## ordered Sn$_{0.25}$Si$_{0.25}$Ge$_{0.5}$SSe (Pm, no. 6)
LDA results
remark: doubtful: it includes the strain energy of another functional's geometry
energy of mixing from SnGeS2Se2 and SiGeS2Se2 in the P21/m structure: 17.04 meV/atom